First-principles data

PBE gives PbSi2CGe2 (P3m1) a lowest optical phonon at the zone centre (negative if imaginary) of 57.54 cm⁻¹. PBE predicts that zinc-blende AlAs (F-43m) (-2.4% uniaxial strain along [001]) has a lowest optical phonon at the zone centre (negative if imaginary) of 346.8 cm⁻¹, a mean electronic relative permittivity of 9.510 and a long-wavelength refractive index (mean over directions) of 3.084. Measurements on unstrained AlAs (zincblende, F-43m) find an electronic permittivity of 8.16 and a refractive index of 3.178 (at 573 nm).